Computed values

calcium iron nitride Ca2FeN2 (space group C2/m, #12), (0 0 1) facet, 11.2 Å thick film; PBEsol (remark: not the ground state); workfunction 1.67 eV
Co4AsSb3 (space group Pmm2, #25), As_i^{0} center, 32-site supercell, all Δμ = 0 relative to the elemental phases; PET-OMat-S (machine-learned potential) (remark: doubtful: a label or description may not fit the structure that was computed); formation energy 2.27 eV
Ba2As (space group Pnma), neutral Ba vacancy (9-fold site), 24-atom cell, As-rich; HSE06 (remark: doubtful: it includes the strain energy of another functional's geometry); formation energy -1.18 eV
USbS (space group P4/nmm), (100) surface, 10.0 Å film; PBEsol; magnetization M 0.79 μB per atom
GeSiO4(0 1 0) (space group Cmmm, #65), 9.2 Å thick film; HSE06; theoretical band gap Eg 4.10 eV
Sb (space group Imma, #74); r2SCAN+D3(BJ); theoretical band gap Eg 0.00 eV [lab value: Sb (amorphous): band gap = 0.1 eV]
barium iridium gold germanide Ba2IrAuGe (space group P4/nmm, #129); HSE06; theoretical band gap Eg 0.00 eV
intermetallic ZrMn6GaSn5 (space group P-6m2, #187), Sn_i^{0} center, 39-site supercell, all Δμ = 0 relative to the elemental phases; r2SCAN; formation energy 2.91 eV
CuSn4 (space group P4/nbm), (100) surface, 9.4 Å film; PBEsol; γ_surf 0.68 J m-2
intermetallic Mg6In2Ga (space group P-62m, #189), C_i^{0} center, supercell size: 27 atoms; LAK (remark: doubtful); electronic DOS in a window of about ±0.4 eV centered on the Fermi energy 0.330 states/eV per atom
Y6SbTe3S2(0 1 0) (space group C2/m, #12), 6.2 Å thick film; HISS; workfunction 2.58 eV
intermetallic Au2PdSn(1 0 0) (space group I-4m2, #119), 6.1 Å thick film; HSE12s; workfunction 4.69 eV
strontium lanthanum silver selenide SrLaAgSe3 (space group P21/m, #11), (1 0 0) facet, 15.3 Å thick film; PBEsol; EA 4.01 eV
AuSi7C8 (space group Cm), far pair; AM05 (remark: doubtful: it includes the strain energy of another functional's geometry); E(pair) − E(isolated defects) -1.928 eV
La2Sc2Ge2C (space group I4/mmm); PET-OMAD-S (machine-learned potential); atomic volume 22.5 Å³/atom
Zn2STe (space group P3m1, #156), Sb_Zn center (site 1 of 8), on 1 of 24 sublattice sites; r2SCAN; total spin magnetic moment of the cell 1 μB; largest atomic spin magnetic moment 0.339 μB